DFT results

We ran r2SCAN+D3(BJ) on a neutral Te vacancy (site 1 of 2) in Hf5S6Se2Te2 in Cm (30-atom cell, from the pure elements) and found that its formation enthalpy is 3.16 eV. We ran HSE06 hybrid DFT on neutral Ag(La) in tetragonal La2AgBi in P4/mmm (pure-element reservoirs, 32-atom supercell) (remark: doubtful: it includes the strain energy of another functional's geometry) and found that its formation enthalpy is 1.24 eV.